Computed values

formula	space group	theory	remark	energy of formation [eV per atom]	experimental value
AsSbSTe2	R3m	DFT-r2SCAN	doubtful: it includes the strain energy of another functional's geometry	-0.08	-
SiC	P3m1	WC	-	-0.27	SiC (phase not stated): formation enthalpy = -65.3 kJ/mol (298 K, marked uncertain)
B2NSb	R3m	DFT-PBE	-	0.66	-
BaCaHf2O6	P4/mmm	DFT-PBE	-	-3.32	-
HfO2	P42/nmc	revPBE	doubtful: it includes the strain energy of another functional's geometry	-3.22	HfO2 (monoclinic, P21/c): formation enthalpy = -1144.7 kJ/mol (298 K)
Mn5NiO8	R-3m	DFT-PBEsol	not the ground state; doubtful: the cells may be in different spin or electronic states, so their differences needn't come from the stated change	-1.64	-
half-Heusler TaFeSb	-	DFT-PBE	doubtful	-0.30	-
CaZrPb2Si2	Imm2	DFT-PBEsol	doubtful: it includes the strain energy of another functional's geometry	-0.08	-
Pd3Au2CuSn6	P-3m1	DFT-PBE	-	-0.33	-
quartz (SiO2)	P3121	MS2	doubtful: it includes the strain energy of another functional's geometry	-2.69	formation enthalpy = -910 kJ/mol, or -3.14 eV/atom (α quartz, 298 K)
CdGeSeTe	R3m	DFT-PBE	-	-0.25	-
Mg5ZnS6	Cmmm	MACE-MPA-0 (machine-learned potential)	-	-1.27	-